DFT results

19H-SiC (space group P3m1), +1% biaxial strain in the (10-10) plane by PBE => energy relative to the unstrained cell 2.953 meV/atom, mean in-plane stress, positive in tension 5.168 GPa
hcp Co by PBE => lowest optical phonon at the zone centre (negative if imaginary) 148.9 cm⁻¹
fluorite-type CoSi$_2$ (space group Fm$\bar{3}$m, No. 225), -0.5% [111] uniaxial strain by PET-OMAD-S (machine-learned potential) => lowest optical phonon at the zone centre (negative if imaginary) 331.2 cm⁻¹
Ta$_2$LuYO$_8$ (space group C2, No. 5), -1.2% (001) biaxial strain by r2SCAN => mean electron effective mass 1.53 m_e